Simulation summary

Formula, Symmetry, Case, Method, Remark, Result
HfZr2, P6/mmm, "(10-10) surface, 17.1 Å film", rMS-RPBEl, -, D(E) averaged from about 0.2 eV below to about 0.2 eV above EF 0.969 states/eV per atom
rhombohedral In5As2Sb3 (11-20), R-3m, 6.1 Å film, r2SCAN, -, D(E) averaged from about 0.2 eV below to about 0.2 eV above EF 0.491 states/eV per atom
monoclinic AuSb2S2, P21/m, -, LDA, -, D(E) averaged from about 0.2 eV below to about 0.2 eV above EF 0.201 states/eV per atom
orthorhombic NiCoGe (110), Pmc21, 10.0 Å film, PBEsol, -, D(E) averaged from about 0.2 eV below to about 0.2 eV above EF 0.921 states/eV per atom; spin polarization around the Fermi energy -25.52 %; highest spin magnetic moment among all atomic sites 1.310 μB
tetragonal ZnNi2Co (100), I4/mmm, 3.5 Å film, HSE06, "doubtful: the cells may be in different spin or electronic states, so their differences needn't come from the stated change", D(E) averaged from about 0.2 eV below to about 0.2 eV above EF 0.177 states/eV per atom; spin polarization around the Fermi energy 45.46 %; highest spin magnetic moment among all atomic sites 2.240 μB
Ti6C2N, P42/mnm, "(100) surface, 9.9 Å film", HSE12s, -, D(E) averaged from about 0.2 eV below to about 0.2 eV above EF 0.450 states/eV per atom
rhombohedral CuO2Br (11-20), R-3m, 6.3 Å film, PBEsol, -, D(E) averaged from about 0.2 eV below to about 0.2 eV above EF 0.674 states/eV per atom; highest spin magnetic moment among all atomic sites 0.000 μB
cubic iron monosilicide (110), Pm-3m, 13.5 Å film, HISS, -, D(E) averaged from about 0.2 eV below to about 0.2 eV above EF 0.166 states/eV per atom
hexagonal hafnium disilicide (11-20), P6222, 10.6 Å film, r²SCAN+D3(BJ)-ATM, -, D(E) averaged from about 0.2 eV below to about 0.2 eV above EF 0.471 states/eV per atom
tetragonal NbHf2Te2, I4/mmm, -, rev-vdW-DF2, -, D(E) averaged from about 0.2 eV below to about 0.2 eV above EF 0.478 states/eV per atom
orthorhombic manganese tetraboride (010), Pnnm, 8.0 Å film, r2SCAN, -, D(E) averaged from about 0.2 eV below to about 0.2 eV above EF 0.187 states/eV per atom; spin polarization around the Fermi energy -23.47 %; highest spin magnetic moment among all atomic sites 1.854 μB
monoclinic VHfS2Se2, Cm, -, HSE06+D3(BJ), -, D(E) averaged from about 0.2 eV below to about 0.2 eV above EF 0.220 states/eV per atom; spin polarization around the Fermi energy 55.58 %; highest spin magnetic moment among all atomic sites 1.540 μB